DFT results

## tetragonal Al2AgPtRu2 [P4mm, no. 99]
SevenNet-0 (machine-learned potential) results
remark: doubtful: it relaxed to a cell whose proportions differ from the given one's by over 8%
E$_{form}$: -0.34 eV per atom

## ZrVF$_{6}$ [Fm$\bar{3}$m, No. 225]
DFT (PBE) results
E$_{form}$: -3.31 eV per atom

## MnFe$_{3}$Pt$_{2}$Ni$_{2}$ [Pmmm, No. 47]
PET-OMat-S (machine-learned potential) results
E$_{form}$: -0.13 eV per atom

## V$_{8}$RuSn$_{4}$Si$_{2}$ [I$\bar{4}$2m, No. 121]
DFT (PBE) results
E$_{form}$: -0.15 eV per atom